Simulation summary

formula & system & functional & remark & result \\
\hline
low-density a-InGaZnO$_4$ (ρ = 5.53 g/cm³) & O atom (neighbours Ga at 1.93 Å (which has 4 O), Ga at 1.96 Å (4 O), Ga at 1.97 Å (4 O), Ga at 2.13 Å (5 O); 2.21 Å from the defect) at an O vacancy (charge +2; the missing O was bonded to 2 Ga and 1 Zn; nearest metals Ga at 1.8 Å, Zn at 2.0 Å, Ga at 2.1 Å, Ga at 3.3 Å and Ga at 3.7 Å) & HSE06 ΔSCF on r2SCAN geometries & not checked against measurements; a learned potential made the glass; without the cell's charged background, about 0.2 eV higher per unit of positive charge & O 1s BE shift vs. mean O BE of the defect-free film 1.58 eV \\
trimethylsilylated α-cristobalite SiO$_2$(101) (2.4 OSiMe3/nm², 2.4 OH/nm²) & O atom (in a molecule with no bond to the surface; bonded to C; accepting 2 H bonds from O) of intact adsorbed acetylacetone (enol), adsorbed at a surface density of 0.61 × 10¹⁴ per cm² & PBEsol ΔSCF on r2SCAN+rVV10 geometries & not checked against measurements; one of several forms of this termination; at best metastable, as a reacted form is lower & shift in oxygen 1s binding energy from that of oxygen bonded to carbon in acetylacetone vapor -0.34 eV \\
surface-hydroxylated m-HfO$_2$($\bar{1}$11) (2.3 OH_t and 2.3 OH_br per nm²) & O atom (bonded to C, and to Hf of the surface) of intact adsorbed butanal, adsorbed at a surface density of 0.76 × 10¹⁴ per cm² & PBEsol ΔSCF on r2SCAN+rVV10 geometries & not checked against measurements; a bond of the surface opens & core-level O 1s binding-energy shift (relative to O bonded to C in gaseous butanal) -2.54 eV \\